DFT results

- Ca4LaB3O10 (Cm), at 2.5 GPa: HSE06 theoretical smallest valence-to-conduction band gap at the same k-point 6.191 eV
- Cs2PtI2Br2 (Pmm2, no. 25): LDA theoretical smallest valence-to-conduction band gap at the same k-point 1.389 eV